Calculated properties

compound; space group; case; theory; remark; result; experimental value
Hg3Sn2Se2Te3; No. 160; -; optB88-vdW; -; D(E) averaged from about 0.2 eV below to about 0.2 eV above E_F 0.334 states/eV per atom; -
intermetallic MnAl; No. 123; at 10 GPa; HISS; -; "D(E) averaged from about 0.2 eV below to about 0.2 eV above E_F 0.276 states/eV per atom; spin polarization around the Fermi energy -51.28 %; highest spin magnetic moment among all atomic sites 3.885 Bohr magnetons"; MnAl (τ, P4/mmm) at ambient pressure: ordered moment = 1.94 μB (for Mn)
PdSe2F; No. 20; uniaxial [100] strain of +1%; DFT (PBEsol); -; "D(E) averaged from about 0.2 eV below to about 0.2 eV above E_F 0.548 states/eV per atom; total energy per atom referenced to zero strain 0.202 meV/atom; axial stress under uniaxial loading (tensile positive) 0.370 GPa"; -
intermetallic Ta2Ru; No. 123; -; r²SCAN+SOC; -; D(E) averaged from about 0.2 eV below to about 0.2 eV above E_F 0.749 states/eV per atom; -
intermetallic NbIr7; No. 225; -; DFT (PBEsol); -; "D(E) averaged from about 0.2 eV below to about 0.2 eV above E_F 0.792 states/eV per atom; Voigt–Reuss–Hill shear modulus 223.6 GPa; VRH-averaged elastic modulus E 556.6 GPa; elastic stiffness coefficient c11 596.8 GPa; elastic stiffness coefficient c12 247.0 GPa; elastic stiffness coefficient c44 263.5 GPa"; -
intermetallic Mg2LaZn2; No. 139; -3% (110) biaxial strain; r²SCAN+SOC; -; "D(E) averaged from about 0.2 eV below to about 0.2 eV above E_F 0.795 states/eV per atom; direction-averaged in-plane stress σ_ip (positive for tension) -3.180 GPa"; -
aluminum silicide (Al4Si); No. 87; -; LDA (VWN); -; D(E) averaged from about 0.2 eV below to about 0.2 eV above E_F 0.394 states/eV per atom; -
TiNi5; Cmmm; -3% uniaxial strain along [001], other dimensions held; r²SCAN+rVV10; -; "D(E) averaged from about 0.2 eV below to about 0.2 eV above E_F 0.981 states/eV per atom; total energy per atom referenced to zero strain 9.571 meV/atom; axial stress under uniaxial loading (tensile positive) -9.742 GPa"; -
W3Se4Te2; No. 164; -; DFT (PBEsol); -; D(E) averaged from about 0.2 eV below to about 0.2 eV above E_F 0.311 states/eV per atom; -
molybdenum copper carbide (Mo2CuC); No. 194; at the lattice parameters of Nb2CuC; r²SCAN+SOC; -; D(E) averaged from about 0.2 eV below to about 0.2 eV above E_F 0.548 states/eV per atom; -
TaGe; P3m1; -; TASK; -; D(E) averaged from about 0.2 eV below to about 0.2 eV above E_F 0.514 states/eV per atom; -
In3Al2N4As; No. 160; -3% (10-10) biaxial strain; WC; -; D(E) averaged from about 0.2 eV below to about 0.2 eV above E_F 0.056 states/eV per atom; -
Ir2MnGa; P4/mmm; on the lattice of Ir2ZnGa; optB86b-vdW; -; "D(E) averaged from about 0.2 eV below to about 0.2 eV above E_F 0.669 states/eV per atom; average Fermi velocity 2.795 10⁵ m/s; spin polarization around the Fermi energy 87.44 %; highest spin magnetic moment among all atomic sites 3.456 Bohr magnetons"; -
intermetallic HfAgZn; No. 187; -; MS0; -; "D(E) averaged from about 0.2 eV below to about 0.2 eV above E_F 0.491 states/eV per atom; average Fermi velocity 5.318 10⁵ m/s"; -
intermetallic PdNiAuIn; No. 47; -; r2SCAN meta-GGA; -; D(E) averaged from about 0.2 eV below to about 0.2 eV above E_F 0.262 states/eV per atom; -
intermetallic SrRu2Ga3; No. 191; at the lattice parameters of CaRu2Ga3; OFR2; -; D(E) averaged from about 0.2 eV below to about 0.2 eV above E_F 0.808 states/eV per atom; -
NbMoS3Se; P3m1; -; rev-vdW-DF2; -; D(E) averaged from about 0.2 eV below to about 0.2 eV above E_F 0.503 states/eV per atom; -
intermetallic AuAg; No. 227; -; DFT (PBEsol); doubtful; D(E) averaged from about 0.2 eV below to about 0.2 eV above E_F 0.306 states/eV per atom; -
La3Ge; Pm-3m; -; HSE06 hybrid DFT; -; D(E) averaged from about 0.2 eV below to about 0.2 eV above E_F 1.001 states/eV per atom; -
hafnium indium carbide (Hf2InC); No. 160; -; DFT-LDA; -; "D(E) averaged from about 0.2 eV below to about 0.2 eV above E_F 0.253 states/eV per atom; average Fermi velocity 6.091 10⁵ m/s"; -
sodium platinum phosphide (Na2PtP2); No. 63; -; r2SCAN meta-GGA; -; D(E) averaged from about 0.2 eV below to about 0.2 eV above E_F 0.066 states/eV per atom; -
intermetallic YZrPt; No. 129; -; AM05; -; D(E) averaged from about 0.2 eV below to about 0.2 eV above E_F 0.930 states/eV per atom; -
intermetallic Au2AgSn2; No. 156; at the lattice parameters of Pd2AgSn2; DFT (PBEsol); -; "D(E) averaged from about 0.2 eV below to about 0.2 eV above E_F 0.379 states/eV per atom; directionally averaged bare plasma frequency 6.535 eV; ω_p (basal plane) 7.001 eV; intraband plasma energy for polarisation parallel to the c axis 5.486 eV; bulk resistivity × MFP, directional mean 11.78 10⁻¹⁶ Ω m²; basal-plane ρλ 10.52 10⁻¹⁶ Ω m²"; -
intermetallic Y2CuIn; No. 225; -; HSE06 hybrid DFT; -; "D(E) averaged from about 0.2 eV below to about 0.2 eV above E_F 0.515 states/eV per atom; average Fermi velocity 3.705 10⁵ m/s"; -